First-principles data

| Formula | Space group | Functional | Result |
|---|---|---|---|
| CsBSe3 | Cc | r²SCAN+rVV10 | nearest neighbours (B–Se) 2.04 Å; nearest neighbours (Cs–Se) 3.61 Å |
| Pb4RaS5 | Immm | r²SCAN+rVV10 | nearest neighbours (Pb–S) 2.92 Å; nearest neighbours (Ra–S) 3.05 Å |
| PdAg3Br6Cl2 | C2/m | r²SCAN+rVV10 | nearest neighbours (Ag–Cl) 2.44 Å; nearest neighbours (Pd–Br) 2.48 Å; nearest neighbours (Ag–Br) 2.74 Å |
| Ta2CuO6 | P-1 | r2SCAN | nearest neighbours (Ta–O) 1.80 Å; nearest neighbours (Cu–O) 1.94 Å |
| InZrMg2 | P4/mmm | r2SCAN | nearest neighbours (Mg–Mg) 3.08 Å; nearest neighbours (Zr–In) 3.08 Å |
| Eu2BN2I | R-3m | r2SCAN | nearest neighbours (B–N) 1.34 Å; nearest neighbours (Eu–N) 2.49 Å; nearest neighbours (Eu–I) 3.42 Å |
| InEr3N | Pm-3m | r2SCAN | nearest neighbours (Er–N) 2.37 Å; nearest neighbours (Er–In) 3.35 Å |
| V2Pd | P4/nmm | r2SCAN | nearest neighbours (V–V) 2.56 Å; nearest neighbours (V–Pd) 2.59 Å |
| LiSnCO7P | P2_1/m | r2SCAN | nearest neighbours (C–O) 1.23 Å; nearest neighbours (P–O) 1.51 Å; nearest neighbours (Li–O) 1.92 Å; nearest neighbours (Sn–O) 1.99 Å |
| Al3ZnSr | I-4m2 | r2SCAN | nearest neighbours (Al–Al) 2.64 Å; nearest neighbours (Zn–Al) 2.65 Å; nearest neighbours (Sr–Al) 3.35 Å |
| Co2K3O4 | C2/c | r²SCAN+U | nearest neighbours (Co–O) 1.82 Å; nearest neighbours (K–O) 2.60 Å |
| AuCoS2 | P6_3/mmc | r2SCAN | nearest neighbours (Co–S) 2.25 Å; nearest neighbours (Au–S) 2.31 Å |